Computed values

* the reaction Ru(chd)(CO)3* → Ru(CO)3* + chd* on Ru(10-15) precovered with 5.9 NH per nm², 1.69 nm² cell, chd: 1,3-cyclohexadiene: rev-vdW-DF2 (remark: the layer rearranges into a higher form than its reference, and a lower one may exist; the search may have missed a lower arrangement of the layer; DFT didn't follow the whole path) stretched Ru-C bond length in the TS geometry (bond breaking) 2.62 Å, imaginary frequency of the transition state (magnitude, rigid slab) 37 cm-1, net Bader charge of the adsorbate at the transition state -1.21 e, ΔE_ZPE‡ for the forward reaction -0.09 eV